- amorphous 3:1:1 indium-gallium-zinc oxide, O atom (bonded to 3 In; 2.71 Å from the defect) at interstitial H (charge -1; as H on metal; nearest metals In at 1.8 Å, In at 2.2 Å, Ga at 2.6 Å, In at 2.8 Å and In at 3.4 Å): r2SCAN (remark: such values missed their lab check; a learned potential made the glass; usually not the lowest form at this charge; includes a lasting rearrangement of the glass) ¹⁷O quadrupole coupling constant (C_Q) 3.61 MHz, electric field gradient asymmetry parameter 0.69